Simulation summary

When Mn5C3 (I4/mcm) (on the lattice of Mn5B3) is calculated with PBEsol+DMFT, the max. d-shell μ_inst is 2.374 μ_B and the mass enhancement factor is 2.779.